AuRbS₂ (space group Cmcm, No. 63) by mBEEF -> electron band mass 0.65 mₑ
AuLaS₂ (space group Pc, No. 7) by HSE06 -> unit-cell parameter a 4.476 Å, b lattice parameter 9.286 Å, cell length c 7.144 Å
Cu₂Sn₄Sr₃ (space group C2/m, No. 12), (001)-oriented surface, 9.1 Å film by PBEsol -> work function φ 2.89 eV
SbSe₈V₄ (space group F4̄3m, No. 216), (001)-oriented surface, 15.3 Å film by HSE06 -> net magnetization 0.60 μB per atom
F₆SrW (space group C2, No. 5) by PBEsol -> unit-cell parameter a 5.441 Å, b lattice parameter 9.416 Å, cell length c 5.327 Å, ρ_calc 4.691 g/cm^3, mean nearest-neighbour (NN) spacing 2.027 Å, average nearest-neighbor distance around W (CN = 6) 1.972 Å
NSSc₂ (space group P6₃/mmc, No. 194), neutral missing N atom (v_{N}), 32-atom cell, from the pure elements by TM (remark: doubtful: it includes the strain energy of another functional's geometry) -> formation enthalpy 4.54 eV
ordered In₀.₃₇₅Ga₀.₁₂₅Al₀.₅P (space group P3m1, No. 156), Si-on-Ga substitution (Si_{Ga}), 1 in 4 by MACE-MPA-0 (machine-learned potential) -> substitution energy 0.86 eV
CoIn (space group P6/mmm, No. 191), (101̄0)-oriented surface, 10.4 Å film by HSE06 (remark: doubtful: it includes the strain energy of another functional's geometry) -> surface energy γ 1.15 J/m2
Ba2SiSe3S (space group P21) by HSE06 -> mean nearest-neighbor distance d_NN(Se) 2.269 Å, mean nearest-neighbor distance d_NN(S) 2.104 Å
ordered In₀.₇₅Ga₀.₂₅P (space group I4̄2m, No. 121) by HSE06 -> volume per atom 24.3 Å³ per atom
PdSiZr (space group P6̄2m, No. 189), (101̄0)-oriented surface, 22.8 Å film by r²SCAN+SOC -> near-Fermi-level density of states (DOS, window half-width ≈ 0.2 eV) 0.463 states/eV per atom
MgSnFeF6 (space group C2), (100) surface, 7.9 Å film by HSE06 -> CBM depth below vacuum 2.03 eV
Ca5Cu2Cd (space group Fmmm), Li substituting for Cd, 1 in 4 by PET-MAD-S 1.6 (machine-learned potential) -> substitution energy 1.00 eV
ordered CaPd₂Sn₀.₅Ge₁.₅ (space group C222, No. 21), Al-on-Ge substitution (Al_{Ge}) (4-fold site), 1 in 9 by PET-OMat-S (machine-learned potential) -> substitution energy -0.45 eV
MnPtSe4 (space group P2/m) by r²SCAN+rVV10 -> G_H 18.57 GPa, aggregate Young's modulus Y (VRH) 47.21 GPa, maximum local spin moment 3.477 Bohr magnetons, Poisson's ratio ν_H in the Hill approximation 0.271
Y2S2Se (space group Immm) by PBEsol -> electron band mass 0.42 mₑ